Calculated properties

TiAu4 in I4/m by PBEsol => bulk modulus B0 178 GPa
Hf4Ti2Al3C3 in C2/c by PET-OMAD-S (machine-learned potential) => bulk modulus B0 127 GPa
Co6HfZr2Si6 in I4/mmm by SevenNet-l3i5 (machine-learned potential) => bulk modulus B0 188 GPa
Mg2Zn3S5 in C2 by MACE-MPA-0+D3(BJ) (machine-learned potential) => bulk modulus B0 71 GPa
Hf3Zr3FeSn2 in P-62m by PET-OMat-S (machine-learned potential) => bulk modulus B0 109 GPa
Co5Cu2Al7 in P4/mmm by HSEsol => bulk modulus B0 183 GPa
ScAuGa in P63/mmc by PET-OMat-S (machine-learned potential) => bulk modulus B0 100 GPa
Ag5ZnSb in P4/mmm by r²SCAN => bulk modulus B0 81 GPa
Pd4Au3In2 in C2/m by SevenNet-l3i5 (machine-learned potential) => bulk modulus B0 134 GPa
Ni6Zn2C in Fm-3m by PET-OMat-S (machine-learned potential) => bulk modulus B0 179 GPa
CaCu3Si3GeO12 in R-3 by B3LYP => bulk modulus B0 249 GPa
Cu2In2Sb in C2/m by PBEsol => bulk modulus B0 68 GPa
Sc6SiSe5 in C2/m by SevenNet-l3i5 (machine-learned potential) => bulk modulus B0 87 GPa
LaYBi2 in R-3m by LDA => bulk modulus B0 61 GPa
CdSn3At8 in Pm by r2SCAN+rVV10 => bulk modulus B0 16 GPa
Sr2Pd2Ag in P4/mbm by SevenNet-l3i5 (machine-learned potential) => bulk modulus B0 49 GPa
PdNi2Si4 in R-3m by SevenNet-l3i5 (machine-learned potential) => bulk modulus B0 153 GPa
Ta5Pd in Cmmm by EAM (force field) => bulk modulus B0 184 GPa
NbMoAs2 in Pc by r²SCAN => bulk modulus B0 183 GPa
FeCo3Ni8 in P-31m by r²SCAN => bulk modulus B0 219 GPa
YScRhPt in P4mm by PET-OMAD-S (machine-learned potential) => bulk modulus B0 124 GPa
Sc6P3Sb2Bi in C2/m by PET-MAD-S 1.6 (machine-learned potential) => bulk modulus B0 79 GPa
NiPt7Cu in Imm2 by SevenNet-l3i5 (machine-learned potential) => bulk modulus B0 225 GPa
ZnIn2SnSb4 in I-42m by PET-MAD-S 1.6 (machine-learned potential) => bulk modulus B0 43 GPa